At the rev-vdW-DF2 level, Ba2N [R-3m, rhombohedral] shows a near-Fermi-level density of states (DOS, window half-width ≈ 0.2 eV) of 0.637 states/eV per atom and an average v_F of 2.778 10⁵ m/s.